We ran HSE12 on GeO2 (space group Pnma) and found that its calculated smallest direct gap is 5.656 eV. In the lab, GeO2 (rutile, P42/mnm) shows a band gap of 4.6 eV.
When Sr2Pd3ZnAlGa3 (space group Cm, no. 8) is calculated with DFT-r2SCAN, the volume is 20 Å³/atom.
We ran DFT (LDA) on the point defect Zn_In (site 2 of 2) in epsilon-indium(II) selenide (space group P-6m2, no. 187) (1-in-16 replacement) and found that its calculated gap between filled and empty levels is 0.000 eV.
We ran DFT-PBEsol on the (010) facet of ordered In0.25Ga0.75P0.25Sb0.75 (space group P1, no. 1) (4.3 Å thick film) and found that its ionization energy is 5.0 eV.
We ran DFT-PBEsol on the (10-10) surface of MgScGa (space group P-62m) (18.1 Å film) and found that its surface energy is 1.5 J/m2.
When Ti substituting for Sc (next to 3 C) in Sc8C3O (space group R-3m) (1 in 16) is calculated with HISS, the density of states within about 0.4 eV of the Fermi level is 0.460 states/eV per atom.
When a neutral Mo-on-Co antisite in MoCo2Al (space group Fm-3m) (32-atom cell, from the pure elements) is calculated with DFT-r2SCAN (remark: doubtful: it includes the strain energy of another functional's geometry), the formation energy is 1.0 eV.
We ran DFT-HSE06 on the point defect Sn_Mg in ordered SrMg0.5Zn0.5 (space group R3m, no. 160) (1-in-7 replacement) and found that its substitution energy is -1.5 eV.
We ran DFT-HSE06 on Pt substituting for Zn (site 1 of 3) in 6H-ZnS (space group P63mc) (4.17% Pt) (remark: doubtful) and found that its net spin moment of the cell is 2 μB.
When Li4Si2Se5S (space group Cm) is calculated with DFT-PBEsol, the mean distance from S to its nearest neighbour is 2.200 Å and the mean distance from Se to its nearest neighbour is 2.246 Å.
When Y2Se2Te (space group Immm, no. 71) is calculated with evGW0@r²SCAN, the calculated widest gap near the Fermi level is 2.699 eV and the calculated gap between filled and empty levels is 2.699 eV.
We ran AM05 on the (110) surface of Y3ScIn4 (space group P4/mmm) (12.9 Å film) and found that its density of states within about 0.2 eV of the Fermi level is 0.810 states/eV per atom.